Crystal; Space group; Case; Method; Remark; Surface formation energy [J/m²]
Y-Sc-Ir compound Y₃ScIr₄; P4/mmm, tetragonal; (110) face, 9.3 Å thick film; DFT (PBEsol); -; 1.7
Ir-Pd-Ga compound Ir₂PdGa₃; P4/mmm, tetragonal; (110) face, 6.2 Å thick film; hybrid DFT (HSE06); doubtful: it includes the strain energy of another functional's geometry; 1.6
KNaTl2O2; Cm; (010) surface, 5.3 Å film; DFT (r2SCAN); -; 0.4
MnSn; P6/mmm; (10-10) surface, 12.3 Å film; hybrid DFT (HSE06); doubtful: it includes the strain energy of another functional's geometry; 0.5